Simulation summary

crystal & space group & case & theory & remark & result \\
\hline
monoclinic IrPt$_{3}$Ge$_{4}$ (iridium platinum germanide) & Pm & $\mathrm{V_{Ge}}^{0}$ (next to 2 Ge, 1 Ir and 5 Pt), 32-atom cell & PBEsol & - & mean density of states in a window of roughly ±0.4 eV centred on E$_{F}$ 0.289 states/eV per atom \\
monoclinic Sc$_{5}$SnTe$_{5}$ (scandium tin telluride) & C2/m & (100) surface, 6.1 Å film & PBEsol & - & mean density of states in a window of roughly ±0.2 eV centred on E$_{F}$ 0.625 states/eV per atom \\
BaTiRhP2 & I-4m2 & Va_{Ti} (q = 0) center, 25-atom supercell, elemental reference states & r2SCAN & - & E$_{form}$ 3.02 eV \\
(001) orthorhombic Mg-Zn-Ga compound Mg$_{5}$ZnGa$_{6}$ surface & Immm & 19.0 Å film & N12 & doubtful: it includes the strain energy of another functional's geometry & surface energy σ 0.87 J m-2 \\
Ti5ZnSb2 & I4/mcm & (101) surface, 11.4 Å film & HSE06 & - & vacuum work function 3.73 eV \\
Sn2Ge2BSi7 & Cm & far pair & r2SCAN & doubtful: the reference from which the result counts may be unsound & pair interaction energy (negative = attractive) -0.180 eV \\
(010) orthorhombic Ti-Co-Al compound TiCo$_{6}$Al$_{5}$ surface & Cmmm & 18.1 Å film & r2SCAN & - & mean nearest-neighbour distance 2.427 Å; separation of the film's two opposite outermost atomic planes 16.29 Å; closest atom–atom distance 2.350 Å \\
trigonal LaCuS$_{2}$ (lanthanum copper sulfide) & P3m1 & (11$\bar{2}$0) surface, 10.1 Å film & PBEsol & - & electron affinity 2.57 eV \\
tetragonal Ta-Ir compound Ta$_{4}$Ir & I4/m & - & PBEsol & - & cell volume per atom 16.8 Å3/atom \\
monoclinic ordered Ag$_{2}$CdSnTe$_{3.5}$Se$_{0.5}$ & Cm & middle pair & revPBE0 & doubtful: it includes the strain energy of another functional's geometry & pair interaction energy (negative = attractive) -0.004 eV \\
monoclinic ordered Mg$_{0.2}$Zn$_{0.8}$Se$_{0.8}$Te$_{0.1}$S$_{0.1}$ & C2 & - & r2SCAN0 & - & computed VBM–CBM gap 3.39 eV \\
tetragonal TiRu$_{5}$Si$_{4}$ (titanium ruthenium silicide) & P4/mmm & (110) surface, 4.2 Å film & PBEsol & - & mean density of states in a window of roughly ±0.2 eV centred on E$_{F}$ 0.864 states/eV per atom \\
Ba3FeN3 & P63/m & B substituting for N, 1 in 12 & PBEsol & - & mean density of states in a window of roughly ±0.4 eV centred on E$_{F}$ 0.391 states/eV per atom; spin polarization P close to the Fermi level 7.90 %; M$_{tot}$ per cell 1.827 Bohr magnetons; maximum local spin moment 1.331 Bohr magnetons \\
trigonal ordered Hf$_{0.2}$Ti$_{0.8}$S$_{0.8}$Se$_{1.2}$ & P3m1 & - & WC & - & mean density of states in a window of roughly ±0.4 eV centred on E$_{F}$ 0.351 states/eV per atom \\
tetragonal LaTiSb$_{2}$ (lanthanum titanium antimonide) & P4/nmm & $\mathrm{Ti_{La}}^{0}$, 32-atom cell & N12 & - & mean density of states in a window of roughly ±0.4 eV centred on E$_{F}$ 0.928 states/eV per atom \\
tetragonal Fe-Cu-Al compound FeCu$_{2}$Al$_{4}$ & I4/mmm & $\mathrm{Si_{Al}}$, 1 in 20 & rev-vdW-DF2 & doubtful: it includes the strain energy of another functional's geometry & ΔE$_{sub}$ 0.22 eV \\
monoclinic ZrMoS$_{2}$Te$_{2}$ & Cm & freestanding sheet, 1 layer & rVV10 & - & cleavage energy E$_{cl}$ 0.48 J m-2 \\
trigonal tantalum diboride & P$\bar{3}$m1 & - & r2SCAN+rVV10 & - & mean density of states in a window of roughly ±0.4 eV centred on E$_{F}$ 0.322 states/eV per atom \\
hexagonal Cs$_{3}$AgO (cesium silver oxide) & P6$_{3}$/mmc & - & PBEsol & - & average ε$_{∞}$ 5.446; n$_{∞}$ (orientational average) 2.334 \\
hexagonal sodium diselenide & P6$_{3}$/mmc & $\mathrm{Cl_{Se}}$, 1 in 16 & PBEsol & doubtful & ΔE$_{sub}$ -0.96 eV \\
tetragonal Y$_{2}$Ge$_{3}$N$_{4}$O$_{3}$ & P$\bar{4}$2$_{1}$m & - & PBEsol & - & minimum optical phonon frequency ω$_{min}$ at the Γ point (imaginary modes negative) 41.28 1/cm \\
rhombohedral InGa$_{3}$ScAlN$_{6}$ & R3 & - & PET-OMat-S (machine-learned potential) & - & cell volume per atom 12.7 Å3/atom \\
monoclinic Co-Pt-Ni-Rh compound Co$_{4}$Pt$_{4}$NiRh$_{5}$ & Pm & - & PBEsol & - & magnetic moment per atom 0.71 μB per atom \\
tetragonal Ti-Ru compound Ti$_{2}$Ru & I4/mmm & $\mathrm{Mo_{Ti}}$, 1 in 18 & LDA & doubtful: it includes the strain energy of another functional's geometry & ΔE$_{sub}$ 0.28 eV \\